DFT results

Compound & Space group & System & Theory & Remark & Surface energy [J/m2] \\
\hline
TiTaAl & P63/mmc & (10-10) surface, 7.9 Å film & PBEsol & - & 2.57 \\
CaZn2GaAl & Imm2 & (100) surface, 10.2 Å film & r2SCAN & - & 1.13 \\
orthorhombic Hf$_{5}$C$_{4}$N & Immm & (010)-oriented surface, 9.2 Å thin film & HSE06 & doubtful: it includes the strain energy of another functional's geometry & 1.82 \\
La2ReO5 & I4/m & (100) surface, 8.9 Å film & PBEsol & - & 1.18 \\
tetragonal CdSiN$_{2}$ & I-42d & (110)-oriented surface, 16.9 Å thin film & PBEsol & - & 1.95 \\
monoclinic YScIn$_{2}$N$_{4}$ & P2$_{1}$/m & (010)-oriented surface, 8.3 Å thin film & HISS & doubtful: it includes the strain energy of another functional's geometry & 2.37 \\
tetragonal AgBiSTe & P4/nmm & (100)-oriented surface, 11.7 Å thin film & r2SCAN & - & 0.20 \\
NbPtSi & Pnma & (110) surface, 6.6 Å film & r2SCAN & - & 2.31 \\
monoclinic Ca$_{2}$GaAl$_{2}$ & C2/m & (010)-oriented surface, 6.7 Å thin film & LDA & doubtful: it includes the strain energy of another functional's geometry & 0.99 \\
monoclinic CsAlSe$_{2}$ & C2/c & (001)-oriented surface, 11.1 Å thin film & SOGGA & doubtful: it includes the strain energy of another functional's geometry & 0.45 \\
monoclinic TiCo$_{2}$NiSi$_{2}$ & P2$_{1}$/m & (010)-oriented surface, 7.3 Å thin film & r2SCAN & - & 2.53 \\
rhombohedral LaAuO & R-3m & (11-20)-oriented surface, 4.1 Å thin film & vdW-DF2 & doubtful: it includes the strain energy of another functional's geometry & 0.76 \\
cubic Ta$_{2}$MoFe & Fm-3m & (110)-oriented surface, 4.4 Å thin film & LDA & doubtful: it includes the strain energy of another functional's geometry & 2.87 \\
orthorhombic BaMgO$_{2}$ & Pnma & (001)-oriented surface, 12.0 Å thin film & vdW-DF & doubtful: it includes the strain energy of another functional's geometry & 1.13 \\
tetragonal Nb$_{3}$W$_{2}$Mo & P4mm & (110)-oriented surface, 9.0 Å thin film & BEEF-vdW & doubtful: it includes the strain energy of another functional's geometry & 2.75 \\
hexagonal MgNi & P6$_{3}$/mmc & (10-10)-oriented surface, 12.9 Å thin film & LDA & doubtful: it includes the strain energy of another functional's geometry & 1.61 \\
rhombohedral FeCo$_{2}$Ni & R3m & (11-20)-oriented surface, 3.7 Å thin film & PBEsol & - & 2.78 \\
C14 Mg$_{2}$Lu & P6$_{3}$/mmc & (10-10)-oriented surface, 15.4 Å thin film & HSE06 & doubtful: it includes the strain energy of another functional's geometry & 0.95 \\
WPtNi2 & I-4m2 & (100) surface, 7.3 Å film & MACE-MPA-0 (machine-learned potential) & - & 2.54 \\
orthorhombic Gd$_{2}$B$_{3}$C$_{2}$ & Cmmm & (010)-oriented surface, 13.6 Å thin film & PBEsol+SOC & - & 3.38 \\
monoclinic AlNbO$_{4}$ (aluminum niobate) & C2/c & (010)-oriented surface, 15.1 Å thin film & SOGGA & doubtful: it includes the strain energy of another functional's geometry & 1.72 \\
tetragonal MnCo$_{5}$ & P4/mmm & (110)-oriented surface, 3.4 Å thin film & PBEsol & - & 2.95 \\
Pd3Ni & I4/mmm & (100) surface, 5.7 Å film & vdW-DF-cx & doubtful: it includes the strain energy of another functional's geometry & 2.22 \\
Sc4ZrN5 & Immm & (010) surface, 6.7 Å film & PET-MAD-S 1.6 (machine-learned potential) & - & 1.56 \\
InGa2B2Sb5 & R3m & (11-20) surface, 6.1 Å film & PBEsol & - & 0.32 \\
Ru2Co2CuAl5 & P4/mmm & (110) surface, 4.2 Å film & HSE06 & doubtful: it includes the strain energy of another functional's geometry & 1.88 \\
tetragonal WCrB$_{2}$ & I4$_{1}$md & (100)-oriented surface, 4.5 Å thin film & SevenNet-l3i5 (machine-learned potential) & - & 3.47 \\
orthorhombic CoGe (cobalt monogermanide) & Pnma & (001)-oriented surface, 9.1 Å thin film & r2SCAN & - & 1.99 \\
tetragonal Ra$_{2}$TeF$_{2}$ & I4/mmm & (100)-oriented surface, 8.9 Å thin film & HSE06 & - & 0.64 \\
tetragonal MgHf$_{2}$Ir$_{3}$ & P4/mmm & (101)-oriented surface, 9.0 Å thin film & HSE06 & doubtful: it includes the strain energy of another functional's geometry & 2.39 \\
hexagonal MgRh$_{2}$ & P6$_{3}$/mmc & (10-10)-oriented surface, 4.4 Å thin film & r2SCAN & - & 1.78 \\
monoclinic Y$_{4}$CuIn & P2$_{1}$/m & (010)-oriented surface, 10.4 Å thin film & PBEsol & - & 1.21 \\